Calculated properties

Compound; Space group; System; Method; Remark; Electron affinity (EA) [eV]; lab value
InSbTe3; R3m; sheet, 2 layers; optB88-vdW; doubtful; 4.67; -
gallium(II) sulfide; -; 2D form; HSE06; -; 3.45; -
In3GaSe3S; Cm, #8; 2D form, 1-layer; r²SCAN+D4; doubtful; 4.31; -
cotunnite-type CaH2; Pnma; (010) surface, 5.3 Å film; RPBE; -; 1.20; -
Hf2TiS6; C2/m; sheet, 1 layer; LDA; -; 5.82; -
InAlSSe; -; 2D form; LDA; doubtful; 3.75; -
zirconium titanate; P2/c, #13; (001) slab, d_slab = 7.6 Å; r²SCAN; -; 3.52; -
Ga2NAs; P3m1, #156; (11-20) slab, d_slab = 5.4 Å; PBEsol+D3(BJ); -; 4.55; -
SnGeTe2; P4/mmm, #123; (110) slab, d_slab = 12.2 Å; PBEsol; -; 3.85; -
rhombohedral Sb2Se3; R-3m; sheet, 2 layers; PBE+D3(BJ); -; 4.88; Sb2Se3 (Pnma): electron affinity 4.15 eV
zinc-blende cadmium selenide; F-43m, #216; (110) slab, d_slab = 8.6 Å; PBE+D4; -; 4.34; CdSe (wurtzite, P63mc): electron affinity 4.95 eV (300 K)
aluminum niobate; P2_1, #4; (100) slab, d_slab = 4.9 Å; r²SCAN; -; 4.35; -
Zn5S2Se2Te; Imm2, #44; (100) slab, d_slab = 4.0 Å; optB88-vdW; -; 3.55; -
chalcopyrite copper gallium sulfide; -; (110) slab, d_slab = 9.5 Å; rVV10; -; 4.37; -
In6P3SbAs2; P31m; (10-10) surface, 6.4 Å film; PBEsol; -; 4.35; -
Zr2SSe3; Cm, #8; 2D form, 1-layer; r²SCAN+D3(BJ); -; 5.17; -